a free-standing (210) film of 4 cation layers cut from brookite (Pbca) TiO2 (indexed on a 9.2 × 5.4 × 5.1 Å cell, with 7 H2O taken up on each face per 73 Å² cell) was studied in one-shot HSE06 on r2SCAN+rVV10 orbitals and geometries (remark: not checked against measurements; some molecules are loosely bound and turn easily; sensitive to the arrangement of H; one-shot gaps come out too wide in this compound; the k-mesh can miss a band edge), where its electron affinity E_vac − EC (bulk EC, avg. of both faces) equals 3.21 eV.

a free-standing slab model of the anatase (I41/amd) TiO2 (101) surface containing 6 cation layers (2×1 cell, bare, 2 Dy_Ti + 1 V_O per 39 Å² cell, dopants in the second cation layer) was studied in one-shot HSE06 on r2SCAN+rVV10 orbitals and geometries (remark: not checked against measurements; one-shot gaps come out too wide in this compound; the k-mesh can miss a band edge; 4f levels left out), where its electron affinity Eea of the film face nearer the dopant atoms equals 3.68 eV, its EA (far face) equals 4.12 eV and its calculated band gap Eg (counting any surface states) equals 4.27 eV.

an unsupported (010) nanosheet comprising 6 cationic layers of m-Hf0.5Zr0.5O2 (P21/c) (alternate-plane Hf/Zr ordering, ε_biaxial = +3%, bare surfaces) was studied in r2SCAN+rVV10 (remark: not checked against measurements; the k-mesh can miss a band edge), where its electron affinity E_vac − EC (bulk EC, avg. of both faces) equals 3.80 eV.

a slab model of the orthorhombic Pca21 ZrO2 (111) surface (free-standing, 5 cation layers) (polar along c, 1 × (2 N in place of 3 O) on each face of the 46 Å² cell) was studied in r2SCAN+rVV10 (remark: not checked against measurements; the k-mesh can miss a band edge), where its χ (bulk CBM, P⁺ surface) equals 1.60 eV.